DFT results

crystal & symmetry & case & theory & remark & density of states within about 0.2 eV of the Fermi level [states/eV per atom] \\
\hline
HfGeS & P4/nmm & (100) surface, 7.2 Å film & PBEsol & doubtful & 0.079 \\
hexagonal NbNi₃ & P6₃/mmc & - & LDA & - & 0.560 \\
Ni3CuAl2 & Cmmm & (100) surface, 5.2 Å film & HSE12s & - & 0.405 \\
tetragonal Ca₂Mg₅Y & I4/mmm & - & MGGAC & - & 0.613 \\